[PBEsol on rescaled r²SCAN geometries] OsSi (No. 221), free-standing [100] nanowire (d = 0.57 nm), Os3Si3 per period, 6 atoms in total (remark: functionals differ widely on its moments; its moments gain little, and may vanish with more k-points): largest local magnetic moment on any atom = 0.00 μB
[r²SCAN] Mo (Im-3m), cleavage through a sheet of Ti on Mo sites in the (100) plane, 2.52 Ti per nm² or 1 per 4 primitive cells of the plane, neutral cell, cut between atomic planes 1.58 Å apart (remark: r2SCAN probably overstates the clean faces' magnetism): max. atomic magnetic moment (rigid opening displacement δ = 2.2 Å) = 0.93 μB, largest magnetic moment on any atom after complete rigid separation = 1.16 μB